DFT results

Crystal & System & Method & Remark & Result \\
\hline
Si$_{0.5}$Ge$_{0.5}$ grown pseudomorphically on Si(001) & Si atom (bonded to 2 Si at 2.33 Å and 2 Ge at 2.38 to 2.39 Å; 2.7 Å from the defect's centre; 7.8 Å into the Si0.5Ge0.5 from the interface) at interstitial H (charge -1; 7.5 Å into the Si0.5Ge0.5 from the interface) in a stack & HSE06 hybrid DFT & one small model of the interface & intrinsic-atomic-orbital (IAO) charge of Si (ground state) 0.04 e \\
adlayer of dmap on Al/Cu-terminated η2-CuAl(001) (axes b < c < a) & 1.23 nm² cell, dmap: 1-dimethylamino-2-propoxide & rev-vdW-DF2 & may be far too high, as forms that rebuild the surface were set aside & work function (4.1 per nm²) 3.04 eV; mean Bader charge per adsorbate (4.1 per nm²) -0.88 e \\